Simulation summary

orthorhombic W-Ni-Ir compound WNiIr in Imm2, #44; DFT (r2SCAN); ε1 at 633 nm: 6.3; dielectric loss factor ε″ at 633 nm wavelength: 36
Sc4PS2 in Cmcm; DFT (r2SCAN); ε1 at 633 nm: -1.1; dielectric loss factor ε″ at 633 nm wavelength: 11
rhombohedral barium gold tin silicide (Ba2Au6SnSi) in R-3m, #166; DFT (r2SCAN); ε1 at 633 nm: -6.2; dielectric loss factor ε″ at 633 nm wavelength: 16
ZrGaSi in Cmcm; DFT (r2SCAN); ε1 at 633 nm: 12; dielectric loss factor ε″ at 633 nm wavelength: 18
orthorhombic Mg-Ir-Ga compound MgIrGa4 in Pmma, #51; DFT (r2SCAN); ε1 at 633 nm: 13; dielectric loss factor ε″ at 633 nm wavelength: 30
monoclinic Bi3Te2Se2 in C2/m, #12; r2SCAN+rVV10; ε1 at 633 nm: 20; dielectric loss factor ε″ at 633 nm wavelength: 24
rhombohedral Sc-Ru-In-Ga compound Sc4RuInGa2 in R-3m, #166; DFT (r2SCAN); ε1 at 633 nm: 3.4; dielectric loss factor ε″ at 633 nm wavelength: 16
orthorhombic hafnium zinc oxide (Hf3ZnO) in Cmcm, #63; DFT (r2SCAN); ε1 at 633 nm: 2.7; dielectric loss factor ε″ at 633 nm wavelength: 17